DFT results

r2SCAN predicts that Mg2Ta7H11 in C2 (element: H) has a mean binding energy of the H of 0.47 eV per atom, a swelling with the H, against the emptied crystal of 13.7 % and an energy above rivals with all the H removed of 146 meV per atom.
r2SCAN predicts that CaNiGeH in #129 has a mean binding energy of the H of 0.59 eV per atom, a swelling with the H, against the emptied crystal of 7.1 %, an energy above rivals with all the H removed of 21 meV per atom, an energy above rivals once emptied of H of 21 meV per atom and a mean binding energy of H of 0.59 eV.
r2SCAN gives the manganese tin hydride Mn3SnH in #221 (element: H) a mean binding energy of the H of 0.27 eV per atom, a swelling with the H, against the emptied crystal of -4.4 %, an energy above rivals with all the H removed of -18 meV per atom, a size of the swelling with its H of 4.4 % and a mean binding energy of H of 0.27 eV.
r2SCAN predicts that the europium gallium tin hydride EuGaSnH in #156 has a mean binding energy of the H of 0.29 eV per atom, a swelling with the H, against the emptied crystal of 3.7 %, an energy above rivals with all the H removed of 35 meV per atom, an energy above rivals once emptied of H of 35 meV per atom and a mean binding energy of H of 0.29 eV.
r2SCAN gives Ti3AuH3 in Pm-3n a mean binding energy of the H of 0.67 eV per atom, a swelling with the H, against the emptied crystal of 11.3 %, an energy above rivals with all the H removed of -109 meV per atom, an energy above rivals once emptied of H of -109 meV per atom and a mean binding energy of H of 0.67 eV.
r2SCAN gives the sodium cadmium hydride Na2CdH4 in #40 (element: H) a mean binding energy of the H of 0.21 eV per atom, a swelling with the H, against the emptied crystal of 15.7 %, an energy above rivals with all the H removed of 51 meV per atom, a size of the swelling with its H of 15.7 % and a mean binding energy of H of 0.21 eV.